Computed values

Ag at the Σ3 (112)[1-10] symmetric tilt grain boundary in fcc Ir, substituting for Ir, 5.52 solute atoms per nm² | LAK + Landauer transport (remark: the same calculation in r2SCAN missed its lab check on pure metals' clean boundaries; may not be converged) | specific resistance added to the clean boundary's: 0.233 fΩ m² | specific resistance: 0.836 fΩ m² | mean electron reflection probability: 62.2 % | Landauer conductance per area: 0.7440 ×10¹⁵ S/m²
F at the Σ3 (112)[11̄0] CTB in BCC W, dopant on W site, 1.36 dopant atoms/nm² | r2SCAN + Landauer transport (remark: this method missed its lab check on pure metals' clean boundaries; may not be converged) | specific resistance added to the clean boundary's: 0.249 fΩ m² | specific resistance: 1.24 fΩ m² | mean electron reflection probability: 51.0 % | Landauer conductance per area: 0.4105 ×10¹⁵ S/m²